First-principles data

Q: What does DFT-PBEsol give for monoclinic YNaGe2S4 (#10)?
A: The E_f is -1.01 eV/atom.

Q: What does PET-OMat-S+D3(BJ) (machine-learned potential) give for orthorhombic KTlCdHfS4 (#23)?
A: The E_f is -1.11 eV/atom.